Formula, Symmetry, Case, Functional, Remark, Density of electronic states g(E) within roughly 0.2 eV on either side of the Fermi level [states/eV per atom]
Ta6WMo, I4/mmm, "(100) surface, 11.4 Å film", DFT-r2SCAN, doubtful, 0.889
Ir2Rh, Immm, "(001) surface, 16.2 Å film", v2-sregTM, -, 1.305